Simulation summary

rutile TiO2 with 1 Ti replaced by Si in a supercell of 8 formula units, (110) epi layer, fully strained to MoO2, sp. gr. C1m1 / DFT (PBEsol) (remark: not checked against measurements; for one orientation of the dopants) / lowest Γ-point optical phonon frequency (24-atom cell, no LO-TO splitting): 25 cm⁻¹ / Gamma-point frequency of the top optical branch (24-atom cell, nonanalytic term omitted): 826 cm⁻¹
a-InGaZnO4 (low density, 4.75 g/cc), O atom (bonded to 1 In, 1 Ga and 1 Zn at 1.81 to 2.14 Å), defect-free, melt-quenched sample 8 / DFT (r2SCAN) (remark: such values missed their lab check; a learned potential made the glass) / ¹⁷O quadrupolar coupling constant C_Q: 5.22 MHz / ηQ: 0.40
substitutional hydrogen on an oxygen site, H_O, in amorphous indium gallium zinc oxide (In:Ga:Zn = 3:2:1), site mean, EF set to the CBM, μ values = ½E(O2) and ½E(H2) / DFT (r2SCAN) (remark: a learned potential made the glass; not checked against measurements; some of its traps are shallow in r2SCAN, and may ionise in a larger cell) / energy of formation for charge state -1: 4.91 eV
Ru(0001), with a quarter layer of O in hcp hollows (2×2), Cl atom (bonded to Si; one of 3 alike) of intact adsorbed Si2Cl6, coverage 0.99 per nm² / r2SCAN on r2SCAN+rVV10 geometries (remark: at best metastable, as a reacted form is lower) / net Bader charge of the chlorine atom in the ground state: -0.71 e / Bader charge of Cl with the core hole (hole charge included): -0.03 e / extra electrons in the adsorbate's Bader volumes with the core hole relative to the ground state (overestimate of charge transfer): 0.66 / range of initial-state Cl 2p3/2 core-level shifts among like atoms (max − min): 0.31 eV
t-ZrO2 (space group P42/nmc) with uncompensated vacancies on 1.56% of the O sublattice, epitaxially matched to polar-phase (111) at 0% in-plane biaxial strain, oriented to minimize its own energy, Zr32O63 cell / r2SCAN+rVV10 / average dynamical charge of Zr, Born (transverse): 5.40 e / average dynamical charge of O, Born (transverse): -2.74 e
amorphous phase of In-Ga-Zn-O with 4:1:1 cation stoichiometry, O atom (neighbours Ga at 1.88 Å (which has 5 O), Ga at 1.94 Å (5 O), Zn at 2.13 Å (6 O), In at 2.49 Å (6 O)), defect-free, melt-quenched sample 2 / DFT (r2SCAN) (remark: not checked against measurements; a learned potential made the glass) / initial-state contribution to the O 1s binding energy shift from the average over O atoms in the defect-free film: -0.12 eV
SiH2OC(CH3)(CHC(CH3)(O)) adsorbed on Co(0001) / rev-vdW-DF2 (remark: this method missed its lab check) / E_f (vs. CH4(g), H2O(g), SiH4(g), H2(g)): 2.44 eV
amorphous indium-zinc oxide (1:1 In:Zn), O atom (neighbours Zn at 1.94 Å (which has 4 O), In at 2.09 Å (5 O), In at 2.24 Å (6 O), Zn at 2.27 Å (4 O); 1.68 Å from the defect) at an O vacancy (charge +2; the missing O was bonded to 1 In and 3 Zn; nearest metals Zn at 1.9 Å, In at 2.1 Å, Zn at 2.2 Å, Zn at 3.1 Å and Zn at 3.2 Å) / HSE06 ΔSCF on r2SCAN geometries (remark: not checked against measurements; a learned potential made the glass; without the cell's charged background, about 0.2 eV higher per unit of positive charge) / O 1s binding energy relative to the average for oxygen in the defect-free film: 0.72 eV
MgCp2 adsorbed on bare monoclinic HfO2(-111), intact molecule, surface coverage 0.76 nm^-2 / RPBE-D3//r2SCAN+rVV10 (remark: not checked against measurements; partly dissociated, with a bond stretched by over 18%) / ΔE_ads (negative means binding): -1.89 eV
H3PO4-assisted Si(NHSiH3)2(NH2)-NHSiH3 + H2O reaction (aqueous Si–N cleavage, silicon nitride cluster model), 3 additional explicit H₂O, etchant at 1 mol L⁻¹, associative reaction path / PBE0-D3(BJ)/SMD//B3LYP-D4 (remark: this method missed its lab check) / free energy of the pre-reaction complex with respect to the isolated reactants at 25 °C: -7.6 kJ mol⁻¹ / relative Gibbs energy of TS1 (Si-O formation, 25 °C, separated reactants taken as zero): 32.6 kJ mol⁻¹ / ΔG(INT1, adduct) at 25 °C relative to separated reactants: 13.5 kJ mol⁻¹ / TS2 free energy vs. free reactants (2 H transfers, 25 °C): 18.1 kJ mol⁻¹ / Gibbs free energy change from the separated reactants to the second intermediate, an adduct, at 25 °C: -11.5 kJ mol⁻¹ / ΔG(separated reactants → Si-N cleavage TS3) at 25 °C: -5.2 kJ mol⁻¹
gaseous TiCp(OH)3⁺, doublet, cation of: (cyclopentadienyl)trihydroxotitanium / ωB97X-D3(BJ) / smallest O–Ti–O bond angle: 107 degrees / maximum O-Ti-O angle: 113 degrees
amorphous indium-gallium oxide (1:1 In:Ga), O atom (neighbours Ga at 1.88 Å (which has 4 O), In at 2.03 Å (4 O), In at 2.19 Å (5 O); 2.25 Å from the defect) at an O vacancy (charge +1; the missing O was bonded to 3 In and 1 Ga; nearest metals In at 1.9 Å, In at 2.1 Å, Ga at 2.4 Å, In at 2.6 Å and In at 3.8 Å) / HSE06 on r2SCAN geometries (remark: a learned potential made the glass; this form is never the stable one in HSE06) / s-like net spin within the atom's PAW radius: 0.006 electrons / np↑ − np↓ within the atomic PAW sphere: 0.043 electrons
reaction Rh(hfac)(CO)2(g) → Rh(s) + 15/4 C(s) + 5/4 CF4(g) + 2 CO2(g) + HF(g), hfac: hexafluoroacetylacetonate / rev-vdW-DF2 (remark: this method missed its lab check, putting depositions too far uphill) / E_elec(products) − E_elec(reactants): -3.29 eV / ΔrG at 200 °C, pi = 1 bar for every gas: -5.35 eV / ΔrG at 300 °C, pi = 1 bar for every gas: -5.74 eV / ΔrG at 400 °C, pi = 1 bar for every gas: -6.13 eV
a free-standing (110) film of 3 cation layers cut from cubic (fluorite, Fm-3m) CeO2, bare / r2SCAN+rVV10 (remark: not checked against measurements) / effective co-ordination number of cation layer 1, counting inwards from each face and averaging the two: 6.0 / effective co-ordination number of cation layer 2, counting inwards from each face and averaging the two: 8.0
decomposition of adsorbed CCHCHCCHC to adsorbed CHCCHCHC and adsorbed atomic carbon on the Ir(111) surface / RPBE//rev-vdW-DF2 / energy barrier for the surface reaction from the adsorbed initial state: 1.31 eV
Langmuir–Hinshelwood step Si2H6* + Cl* → SiH3SiH2* + HCl* on the (111) surface of Rh precovered with 6.0 Cl per nm², periodic surface cell of 1.01 square nanometres / r2SCAN+rVV10//rev-vdW-DF2 (remark: the same calculation in rev-vdW-DF2 missed its lab check on clean surfaces' barriers; it may split as it lands; the path may rise further; only an estimate, as no saddle converged; the slab's lower magnetic state isn't used) / barrier height from the separately adsorbed reactants: 0.24 eV